{"formula": "tetragonal intermetallic NiPtCuGa", "sg": "P4/nmm", "xc": "PBEsol", "calculated E_gap [eV]": 0.00}
{"formula": "monoclinic RbTl3(TeO3)2", "sg": "P21", "xc": "G0W0 with spin-orbit coupling", "calculated E_gap [eV]": 3.52}
{"formula": "hexagonal lanthanum vanadium germanide (LaVGe3)", "sg": "P63/mmc", "xc": "r2SCAN", "calculated E_gap [eV]": 0.00}
{"formula": "Y2SiTe", "sg": "R-3m", "xc": "HSE06", "calculated E_gap [eV]": 0.00}